Calculated properties

Compound & System & Method & Remark & Result \\
\hline
amorphous InGaZnO_x (In/Ga/Zn molar ratio 2/3/1) & Ga atom (bonded to 4 O at 1.80 to 1.85 Å), undefected host, quenched structure no. 4 & r²SCAN & such values missed their lab check; a learned potential made the glass & C_Q(⁷¹Ga) -9.9 MHz; electric-field-gradient (EFG) asymmetry η 0.16 \\
amorphous Ga-Zn oxide (Ga:Zn = 5:1) & Ga atom (with a share of the trapped electrons; neighbours O at 1.86, 1.88 and 1.90 Å; nearest metal Ga at 2.43 Å; 1.55 Å from the defect) at an O vacancy holding one H (charge -1; as H on metal; the missing O was bonded to 3 Ga; nearest metals Ga at 1.5 Å, Ga at 1.5 Å, Ga at 1.8 Å, Ga at 3.3 Å and Ga at 3.5 Å) & LAK on r2SCAN geometries & such values missed their lab check; a learned potential made the glass; metals trap two of the electrons & C_Q(⁷¹Ga) 18.3 MHz; electric-field-gradient (EFG) asymmetry η 0.49 \\
non-crystalline Ga-Zn oxide of metal composition Ga:Zn = 1:1 & Ga atom (bonded to 4 O; 3.87 Å from the defect) at interstitial H (charge -1; as a hydroxyl; nearest metals Zn at 2.4 Å, Zn at 2.5 Å, Ga at 2.6 Å, Ga at 2.7 Å and Zn at 2.7 Å) & HSE06 on r2SCAN geometries & such values missed their lab check; a learned potential made the glass; metals trap two of the electrons; includes a lasting rearrangement of the glass & C_Q(⁷¹Ga) 21.4 MHz \\
Ga$_2$O$_3$ (amorphous) & Ga atom (bonded to 4 O; 3.77 Å from the defect) at an O vacancy with one H 2.5 Å away (charge -1; as H on metal; the missing O was bonded to 3 Ga; the metals nearest to the vacant site are Ga at 1.1 Å, Ga at 1.6 Å, Ga at 2.5 Å, Ga at 3.1 Å and Ga at 3.4 Å) & r²SCAN & such values missed their lab check; a learned potential made the glass; metals trap two of the electrons & C_Q(⁷¹Ga) -16.9 MHz; electric-field-gradient (EFG) asymmetry η 0.72 \\
amorphous InGaZnO_x (In/Ga/Zn molar ratio 3/2/1) & Ga atom (bonded to 4 O at 1.82 to 1.85 Å), undefected host, quenched structure no. 6 & r²SCAN & such values missed their lab check; a learned potential made the glass & C_Q(⁷¹Ga) 15.8 MHz; electric-field-gradient (EFG) asymmetry η 0.50 \\
non-crystalline In-Ga oxide of metal composition In:Ga = 1:2 & Ga atom (bonded to 4 O; 3.38 Å from the defect) at an O vacancy (charge 0; the missing O was bonded to 1 In and 2 Ga; nearest metals Ga at 1.7 Å, In at 1.8 Å, Ga at 2.4 Å, Ga at 3.4 Å and Ga at 3.4 Å) & LAK on r2SCAN geometries & such values missed their lab check; a learned potential made the glass; it may ionize in a larger cell; the sign means little, as η is near 1 & C_Q(⁷¹Ga) -13.9 MHz \\
amorphous In-Ga oxide (In:Ga = 1:5) & Ga atom (bonded to 5 O; 3.74 Å from the defect) at interstitial H (charge -1; as a hydroxyl; nearest metals Ga at 2.6 Å, In at 2.7 Å, Ga at 2.8 Å, Ga at 2.9 Å and Ga at 3.2 Å) & r²SCAN & such values missed their lab check; a learned potential made the glass; metals trap two of the electrons, and in HSE06 such forms are almost never as stable as charge +1; includes a lasting rearrangement of the glass & C_Q(⁷¹Ga) 15.7 MHz; electric-field-gradient (EFG) asymmetry η 0.27 \\
non-crystalline In-Ga oxide of metal composition In:Ga = 1:1 & Ga atom (bonded to 4 O at 1.83 to 1.87 Å), undefected host, quenched structure no. 5 & HSE06 on r2SCAN geometries & such values missed their lab check; a learned potential made the glass; the sign means little, as η is near 1 & C_Q(⁷¹Ga) -9.6 MHz \\
amorphous InGaZnO_x (In/Ga/Zn molar ratio 1/2/1) & Ga atom (bonded to 4 O at 1.80 to 1.94 Å), undefected host, quenched structure no. 8 & r²SCAN & such values missed their lab check; a learned potential made the glass & C_Q(⁷¹Ga) 16.9 MHz; electric-field-gradient (EFG) asymmetry η 0.06 \\
amorphous In-Ga-Zn oxide (In:Ga:Zn = 1:3:6) & Ga atom (bonded to 4 O; 3.87 Å from the defect) at an O vacancy with one H 2.5 Å away (charge -1; as H on metal; the missing O was bonded to 1 Ga and 2 Zn; the metals nearest to the vacant site are Zn at 1.3 Å, Ga at 1.7 Å, Ga at 2.8 Å, Zn at 2.9 Å and Zn at 3.4 Å) & LAK on r2SCAN geometries & such values missed their lab check; a learned potential made the glass; metals trap two of the electrons, and in HSE06 such forms are almost never as stable as charge +1; the sign means little, as η is near 1 & C_Q(⁷¹Ga) -16.8 MHz \\
amorphous InGaZnO_x (In/Ga/Zn molar ratio 4/1/1) & Ga atom (bonded to 4 O; 3.13 Å from the defect) at an O vacancy (charge +2; the missing O was bonded to 2 In and 1 Ga; nearest metals In at 2.0 Å, Ga at 2.1 Å, In at 2.7 Å, Zn at 3.1 Å and Ga at 3.1 Å) & LAK on r2SCAN geometries & such values missed their lab check; a learned potential made the glass & C_Q(⁷¹Ga) 12.2 MHz \\
amorphous InGaZnO_x (In/Ga/Zn molar ratio 1/4/1) & Ga atom (bonded to 5 O; 3.70 Å from the defect) at interstitial H (charge -1; as H on metal; nearest metals Ga at 1.8 Å, In at 1.9 Å, Ga at 2.8 Å, Ga at 3.0 Å and Zn at 3.2 Å) & HSE06 on r2SCAN geometries & such values missed their lab check; a learned potential made the glass; usually not the lowest form at this charge & C_Q(⁷¹Ga) -7.0 MHz \\
amorphous Ga-Zn oxide (Ga:Zn = 1:2) & Ga atom (bonded to 4 O; 2.65 Å from the defect) at an O vacancy (charge +2; the missing O was bonded to 2 Ga and 2 Zn; nearest metals Zn at 2.1 Å, Ga at 2.5 Å, Ga at 2.6 Å, Ga at 2.6 Å and Zn at 2.7 Å) & LAK on r2SCAN geometries & such values missed their lab check; a learned potential made the glass & C_Q(⁷¹Ga) 23.6 MHz \\
a-InGaZnO$_4$ cooled at a rate of 3 × 10¹² K/s & Ga atom (bonded to 4 O; 2.41 Å from the defect) at interstitial H (charge -1; as a hydroxyl; nearest metals Ga at 2.4 Å, Zn at 2.4 Å, In at 2.5 Å, In at 2.8 Å and Ga at 3.3 Å) & HSE06 on r2SCAN geometries & such values missed their lab check; a learned potential made the glass; it may ionize in a larger cell; metals trap two of the electrons, and in HSE06 such forms are almost never as stable as charge +1; includes a lasting rearrangement of the glass; the sign means little, as η is near 1 & C_Q(⁷¹Ga) 11.7 MHz \\
amorphous InGaZnO_x (In/Ga/Zn molar ratio 1/1/2) & Ga atom (bonded to 3 O; to 4 O without the defect; 2.41 Å from the defect) at an O vacancy holding one H (charge +1; as H on metal; the missing O was bonded to 2 Ga and 1 Zn; nearest metals Ga at 1.7 Å, Zn at 2.1 Å, Ga at 2.4 Å, Zn at 3.5 Å and Zn at 3.6 Å) & HSE06 on r2SCAN geometries & such values missed their lab check; a learned potential made the glass & C_Q(⁷¹Ga) 62.2 MHz \\
non-crystalline In-Ga oxide of metal composition In:Ga = 2:1 & Ga atom (bonded to 5 O; 3.60 Å from the defect) at an O vacancy (charge +2; the missing O was bonded to 2 In and 1 Ga; nearest metals Ga at 2.0 Å, In at 2.0 Å, In at 2.5 Å, In at 3.4 Å and In at 3.4 Å) & r²SCAN & such values missed their lab check; a learned potential made the glass & C_Q(⁷¹Ga) 14.7 MHz; electric-field-gradient (EFG) asymmetry η 0.74 \\
non-crystalline Ga-Zn oxide of metal composition Ga:Zn = 2:1 & Ga atom (bonded to 5 O at 1.82 to 2.10 Å), undefected host, quenched structure no. 3 & r²SCAN & such values missed their lab check; a learned potential made the glass; the sign means little, as η is near 1 & C_Q(⁷¹Ga) 15.5 MHz; electric-field-gradient (EFG) asymmetry η 0.90 \\
amorphous InGaZnO_x (In/Ga/Zn molar ratio 5/1/3) & Ga atom (bonded to 5 O at 1.82 to 2.25 Å), undefected host, quenched structure no. 6 & HSE06 on r2SCAN geometries & such values missed their lab check; a learned potential made the glass; the sign means little, as η is near 1 & C_Q(⁷¹Ga) -19.4 MHz \\
amorphous InGaZnO_x (In/Ga/Zn molar ratio 2/1/1) & Ga atom (bonded to 4 O; 3.38 Å from the defect) at interstitial H (charge -1; as a hydroxyl; nearest metals Zn at 2.6 Å, Ga at 2.7 Å, In at 2.7 Å, In at 2.7 Å and Zn at 3.1 Å) & HSE06 on r2SCAN geometries & such values missed their lab check; a learned potential made the glass; it may ionize in a larger cell; metals trap two of the electrons, and in HSE06 such forms are almost never as stable as charge +1 & C_Q(⁷¹Ga) -26.1 MHz \\